Simulation summary

| Compound | Symmetry | System | Functional | Remark | Result |
|---|---|---|---|---|---|
| rhombohedral GaInO6Zn3 | R3m | ε_[0001] = +1%, uniaxial | GGA-PBE | doubtful: the differences between the cells may be largely numerical noise or rounding | hole effective mass (harmonic mean over directions) 0.890 m_0 |
| cubic cesium strontium trifluoride | Pm-3m | - | GGA-PBE | doubtful | hole effective mass (harmonic mean over directions) 6.041 m_0 |
| rhombohedral ordered Ga0.2Sc0.8N | R3m | - | optB86b-vdW | doubtful | hole effective mass (harmonic mean over directions) 2.206 m_0 |
| B6Sb | R-3m | - | GGA-PBEsol | - | hole effective mass (harmonic mean over directions) 0.517 m_0; VRH shear modulus G 136.6 GPa; aggregate Young's modulus Y (VRH) 322.0 GPa; elastic constant C11 386.3 GPa; elastic constant C12 117.4 GPa |
| alumotantite (aluminum orthotantalate) | - | ε_[010] = -1%, uniaxial | GGA-PBE | - | hole effective mass (harmonic mean over directions) 1.480 m_0 |
| hexagonal BeLa2Sb2Te | P-6m2 | pressurized to 6 GPa | r2SCAN+SOC | doubtful: the gap is so narrow that the bands may be inverted | hole effective mass (harmonic mean over directions) 0.377 m_0 |
| trigonal ordered Hg0.25Zn0.75S | P3m1 | (0001)-plane biaxial strain: -1.5% | r²SCAN | - | hole effective mass (harmonic mean over directions) 0.487 m_0 |
| Li4NH | I41/a | - | GGA-PBEsol | - | hole effective mass (harmonic mean over directions) 2.448 m_0 |
| tetragonal ordered SrZr0.5Hf0.5O3 | P4/mmm | - | GGA-PBEsol | doubtful | hole effective mass (harmonic mean over directions) 1.223 m_0 |
| rhombohedral GeHfMg2O6 | R3 | - | DFT-LDA | doubtful | hole effective mass (harmonic mean over directions) 1.652 m_0 |
| triclinic O5SbTa | P1 | ordered, space group P1, 67% unlike pairs | GGA-PBEsol | doubtful | hole effective mass (harmonic mean over directions) 2.265 m_0 |
| orthorhombic Ge2Si | Imm2 | pressurized to 4 GPa | GGA-PBE | - | hole effective mass (harmonic mean over directions) 0.122 m_0 |
| monoclinic CdIn2Se2Te2 | C2 | - | DFT-LDA | - | hole effective mass (harmonic mean over directions) 0.129 m_0 |
| trigonal Al2In3N6Sc | P31m | - | GGA-PBEsol | - | hole effective mass (harmonic mean over directions) 0.554 m_0 |
| orthorhombic Al2InN3 | Cmc21 | at the lattice parameters of YAl2N3 | GGA-PBEsol | - | hole effective mass (harmonic mean over directions) 0.539 m_0 |
| MgCd2Zn3O6 | C222 | +0.5% biaxial strain in the (010) plane | PBEsol+D3 | - | hole effective mass (harmonic mean over directions) 0.374 m_0 |
| rhombohedral ordered KCl0.5Br0.5 | R-3m | (0001)-plane biaxial strain: +1% | GGA-PBEsol | - | hole effective mass (harmonic mean over directions) 1.657 m_0; energy difference ΔE with respect to the unstrained lattice 0.386 meV/atom; half-trace of the in-plane stress tensor (compression negative) 0.229 GPa |
| rhombohedral CdF6Sn | R-3 | - | r²SCAN | doubtful | hole effective mass (harmonic mean over directions) 2.550 m_0 |
| monoclinic Al6AsSb5 | Pm | - | GGA-PBE | - | hole effective mass (harmonic mean over directions) 0.189 m_0 |
| Si2GeO6 | C2 | +0.75% biaxial strain in the (001) plane | GGA-PBE | doubtful | hole effective mass (harmonic mean over directions) 3.382 m_0 |
| trigonal HfO8Si3 | P3 | pressurized to 1.5 GPa | WC | - | hole effective mass (harmonic mean over directions) 2.232 m_0 |
| rhombohedral IIn2P | R3m | pressurized to 2 GPa | PBE+D3(BJ) | - | hole effective mass (harmonic mean over directions) 0.382 m_0 |
| rhombohedral C7Si6Ti | R3m | ε_[0001] = -1.5%, uniaxial | GGA-PBEsol | - | hole effective mass (harmonic mean over directions) 3.009 m_0; energy difference ΔE with respect to the unstrained lattice 3.636 meV/atom; uniaxial stress (+ tensile, − compressive) -7.195 GPa |
| tetragonal Al2As3Ga | I-4m2 | - | GGA-PBEsol | - | hole effective mass (harmonic mean over directions) 0.180 m_0; VRH shear modulus G 40.59 GPa; aggregate Young's modulus Y (VRH) 102.4 GPa; Voigt-Reuss-Hill Poisson ratio ν_VRH 0.261; empirical-model Hv 6.129 GPa |
| Ti2Pt2GeSi | R3m | -1% biaxial strain in the (11-20) plane | GLLB-SC | - | hole effective mass (harmonic mean over directions) 0.788 m_0 |
| CdPbSTe | R3m | on the lattice of CdHgSTe | TPSS | - | hole effective mass (harmonic mean over directions) 0.726 m_0 |
| AlB3N2As2 | Cm | - | r²SCAN | - | hole effective mass (harmonic mean over directions) 0.342 m_0 |
| rhombohedral F3LiV | R-3 | (0001)-plane biaxial strain: +0.5% | GGA-PBEsol | doubtful | hole effective mass (harmonic mean over directions) 6.018 m_0 |
| monoclinic ordered Ge0.125Si0.875C | Pm | - | r²SCAN | - | hole effective mass (harmonic mean over directions) 0.651 m_0 |
| monoclinic AlGaInP3 | Cm | pressurized to 2 GPa | GGA-PBE | - | hole effective mass (harmonic mean over directions) 0.262 m_0 |
| Pb3S2Se | I4/mmm | +1.6% biaxial strain in the (001) plane | WC | - | hole effective mass (harmonic mean over directions) 0.149 m_0 |
| trigonal Al2BGa3N6 | P3m1 | - | GGA-PBE | - | hole effective mass (harmonic mean over directions) 0.623 m_0 |